DFT results

## Sn2Si3C4Ge in Imm2, (010) surface, 6.9 Å film
r²SCAN results
mean distance to the nearest neighbour: 1.985 Å
distance between the film's outermost nuclei: 7.321 Å
shortest distance between two atoms: 1.804 Å

## In2O3 in R-3, (11-20) surface plane, 11.1 Å thick
r²SCAN+D3(BJ)-ATM results
electron affinity: 5.49 eV
lab value: In2O3 (Ia-3): electron affinity 4.5 eV